DFT results

PBEsol predicts that LuCuSn in P6$_3$mc has a formation energy of -0.59 eV/atom.
r²SCAN+rVV10 predicts that CsBeAs in P$\bar{6}$m2 has an energy relative to the C2/m structure of 99.09 meV/atom.
PBEsol gives CdZn3Se4 in R3m (+1.2% biaxial strain in the (11-20) plane) a lowest optical phonon at the zone centre (negative if imaginary) of 34.02 cm⁻¹.
r²SCAN gives BaLaAgS$_2$Se in Cmcm a volume of 27.9 Å³/atom.
SevenNet-0 (machine-learned potential) predicts that TaCo$_2$Al in Fm$\bar{3}$m (ε_[110] = -2.25%, uniaxial) has a volume of 13.2 Å³/atom.
HSE06 gives Cs$_2$KRbAu$_2$P$_2$ in Pm a hole mass (harmonic mean over directions) of 1.639 m_e and an energy of mixing from Cs3RbAu2P2 and K3RbAu2P2 in the Pm structure of 9.439 meV/atom.
MACE-MPA-0 (machine-learned potential) gives Cs$_2$SeN$_2$ in R$\bar{3}$m (remark: doubtful: it relaxed to a cell whose proportions differ from the given one's by over 8%) a formation energy of -0.67 eV/atom.
PET-MAD-S 1.6 (machine-learned potential) predicts that ordered SrS$_{0.8}$Te$_{0.2}$ in I4/m has a formation energy of -2.39 eV/atom.
MACE-MPA-0 (machine-learned potential) predicts that Rb$_2$HgBi in Cmcm (remark: doubtful: it relaxed to a cell whose proportions differ from the given one's by over 8%) has a formation energy of -0.28 eV/atom.
r²SCAN gives CuZn$_2$As$_2$O$_8$ in P$\bar{1}$ a lowest optical phonon at the zone centre (negative if imaginary) of 96.11 cm⁻¹.
PBEsol predicts that Cs$_2$HgGeS$_4$ in C2 (remark: doubtful: two programs disagree under PBEsol) has a hole mass (harmonic mean over directions) of 2.042 m_e.
PBEsol gives HfNb$_2$C$_2$N in P3m1 an elastic constant C33 of 508.7 GPa, an elastic constant C44 of 224.7 GPa, a Drude plasma energy (mean over directions) of 5.881 eV, a Drude plasma energy (in the basal plane) of 6.199 eV, a Drude plasma energy (along c) of 5.186 eV and a resistivity times mean free path, ρλ (mean over directions) of 10.30 10⁻¹⁶ Ω m².
PBEsol predicts that SrLaAl$_2$Si$_2$ in P$\bar{3}$m1 has a lowest optical phonon at the zone centre (negative if imaginary) of 78.34 cm⁻¹, a resistivity from phonons at 300 K (in the basal plane) of 43.98 μΩ cm, a resistivity from phonons at 300 K (along c) of 83.32 μΩ cm, an electron-phonon coupling constant λ of 0.518 and an electrons' mean free path at 300 K of 4.788 nm.
r²SCAN predicts that Zn$_6$S$_2$Se$_3$Te in P3m1 has a lattice constant a of 3.990 Å, a lattice constant c of 19.67 Å, a density of 5.027 g/cm³ and a mean distance to the nearest neighbour of 2.412 Å.
PBEsol predicts that ZnTa$_2$N$_4$ in Fd$\bar{3}$m has a lowest optical phonon at the zone centre (negative if imaginary) of -149.2 cm⁻¹.
vdW-DF-C09 gives MoRh2Al in P4/mmm a density of states within about 0.2 eV of the Fermi level of 0.404 states/eV per atom and a mean Fermi velocity of 5.052 10⁵ m/s.
r²SCAN0 gives Pb3ZnSTe3 in R3m a calculated smallest direct gap of 2.451 eV.
r²SCAN predicts that BeZn₂SeTeS in Cm has a hole mass (harmonic mean over directions) of 0.347 m_e, a highest zone-centre vibration of the computed cell of 528.0 cm⁻¹ and an energy of mixing from BeZn2SeTe2 and BeZn2SeS2 in the P3m1 structure of 19.33 meV/atom.
PBEsol+DMFT predicts that TaPd2Al in P4/mmm (-1% biaxial strain in the (001) plane) has a largest lasting moment of a d shell in the paramagnet of 0.017 μB, a largest instantaneous moment of a d shell of 0.745 μB and a mass enhancement of the quasiparticles of 1.011.
PBEsol predicts that WRu5Si4 in P4/mmm has a volume of 12.7 Å³/atom.
MS-PBEl gives WVS₂Se₂ in P6̄m2, hexagonal a net magnetic moment of 0.17 μB/atom.
MS0 predicts that AgMn$_2$InTe$_4$ in I$\bar{4}$2m has a volume of 32.1 Å³/atom.
PBEsol predicts that SrZrCu$_2$Zn$_2$ in P$\bar{3}$m1 has a phonon-limited resistivity at 300 K of 30.5 μΩ cm.
Measurements on Mg0.4Zn0.6O (alloy, wurtzite, P63mc) find an optical gap of 4.35 eV (film, 298 K, direct-gap plot, excitonic edge, barrier layer, optical transmittance). r²SCAN0 gives ordered Mg$_{0.4}$Zn$_{0.6}$O in Cm (at the lattice parameters of Cd$_2$Zn$_3$O$_5$) a calculated band gap of 3.96 eV.
HSE06 gives YCdCu in I4mm a lowest optical phonon at the zone centre (negative if imaginary) of 114.2 cm⁻¹.
MACE-MPA-0 (machine-learned potential) gives Ag$_2$CdSe$_4$ in I4$_1$/a (P = 6 GPa) a volume of 21.6 Å³/atom.
PBEsol gives TaWIr6 in P4/mmm a calculated band gap of 0.00 eV.
r²SCAN predicts that ZrMo$_3$C$_2$N$_2$ in Pmmm has a formation energy of -0.42 eV/atom.
SevenNet-0 (machine-learned potential) predicts that RuPtO4 in Cmmm (remark: without LO-TO splitting) has a highest zone-center phonon frequency of 647 cm-1.
r²SCAN+D3(BJ)-ATM gives K$_3$Na$_3$SbAs$_2$H$_3$ in R3 (remark: doubtful: it includes the strain energy of another functional's geometry) an energy of mixing from KNaSbH and KNaAsH in the P3m1 structure of 2.855 meV/atom.
sX-LDA predicts that Ti2Si2TeSe in P4mm (on the lattice of Zr2Si2TeSe) has a calculated band gap of 0.00 eV.
r²SCAN gives Lu2InGe in Amm2 a phonon-limited resistivity at 300 K of 30.1 μΩ cm.